Simulation summary

diffusion of the interstitial O along the coincidence interface of Al-terminated θ-CuAl2(001) with two sheets of graphene, 3:20 surface unit cell match, twist angle 15°, graphene strain 3.5% and -0.4% by r2SCAN+rVV10 (remark: the same calculation in r2SCAN missed its lab check; an idealized interface) -> migration barrier (along [010]) 1.86 eV, migration barrier (along [-100]) 1.86 eV, migration barrier in the easiest direction minus the bulk's 0.47 eV, migration barrier in the easiest direction minus the bulk's, plus the segregation energy -0.04 eV
free-standing 4-cation-layer (0001) slab of hexagonal P-3m1 La2O3, 2×2 slab supercell, top and bottom each binding 3 HCl per 53 Å² cell, (hkl) in the 3.9 × 3.9 × 6.1 Å setting by one-shot HSE06 on r2SCAN+rVV10 orbitals and geometries (remark: not checked against measurements; the film left that phase as it relaxed, and what it became depends on the search; the phase may yet survive in DFT) -> excess energy per surface area (mean of both faces, relative to the crystal and free HCl at 0 K) -1.130 J/m², energy relative to the bulk hexagonal (P-3m1) phase and free HCl at 0 K -471.1 meV per cation, energy change from the bare film (per HCl taken up, negative if favorable) -2.059 eV
aminated monoclinic HfO2(001) (bridging NH2: 3.8 nm⁻², bridging OH: 3.8 nm⁻²), reacted Cl2 (split into Cl (on Hf) and Cl (on N)), 0.95 nm⁻² coverage by r2SCAN on r2SCAN+rVV10 geometries (remark: the surface is metastable, as it has a lower form; other products may be lower) -> shift of the vacuum level by the adsorbate (relative to the adsorbate-free surface) 0.81 eV
a regular Si-O bond near the interface of Al2O3 on Si(001), 0.0 Å into the Si from interface 1, the upper (001) face of Si against Al2O3, total charge 0, reaction: Si-O + HF → Si-F + H-O by HSE06 + transition-state theory with a kT/h prefactor (remark: one path at one site in one model; not checked against measurements) -> log10 of the zero-point-corrected forward rate per second (at 125 °C) -16.5, log10 of the zero-point-corrected forward rate per second (at 400 °C) -4.3, log10 of the zero-point-corrected reverse rate per second (at 125 °C) 1.2, log10 of the zero-point-corrected reverse rate per second (at 400 °C) 6.2
Al(acac)I2 adsorbed on Al/Cu-terminated θ-CuAl2(101), acac: acetylacetonate by rev-vdW-DF2 (remark: this method missed its lab check on binding energies; some starts fell apart, so it may be short-lived) -> harmonic free energy of adsorption at 10 Pa (200 °C) 0.40 eV, harmonic free energy of adsorption at 10 Pa (300 °C) 0.73 eV, harmonic free energy of adsorption at 10 Pa (400 °C) 1.05 eV
Zn atom dissolved interstitially in amorphous HfO2, charge state 0, averaged over the lowest-energy site in each cell by r²SCAN (remark: this method missed its lab check; a learned potential made the glass; charge or spin leaves the guest in some cells) -> distance from Zn to its nearest atom 1.98 Å
amorphous InGaZnO_x (In/Ga/Zn molar ratio 1/3/2), Ga atom (bonded to 4 O; 2.81 Å from the defect) at an O vacancy holding one H (charge +1; as H on metal; the missing O was bonded to 2 In and 1 Ga; nearest metals In at 1.9 Å, In at 2.1 Å, Ga at 2.8 Å, Zn at 3.3 Å and Ga at 3.4 Å) by HSE06 on r2SCAN geometries (remark: such values missed their lab check; a learned potential made the glass) -> quadrupole coupling C_Q of ⁷¹Ga 28.7 MHz
silicon carbide in #186, Si recoil, 4H, one of the inequivalent lattice sites of the polytype, 4 bonded C neighbours, 192-atom cell, T = 0 K, recoil direction ≈3° off [11-20], 37° off the direction to a bonded neighbour, passing 0.2 Å from the Si atom 3.1 Å ahead, one MD run with a 56.3 eV recoil by r2SCAN molecular dynamics -> potential energy over the perfect crystal's (at 36.87 fs) 39.28 eV, potential energy over the perfect crystal's (at 55.42 fs) 43.83 eV, potential energy over the perfect crystal's (at 83.25 fs) 39.50 eV, potential energy over the perfect crystal's (at 124.05 fs) 37.51 eV, potential energy over the perfect crystal's (at 184.47 fs) 37.26 eV, potential energy over the perfect crystal's (at 277.3 fs) 34.57 eV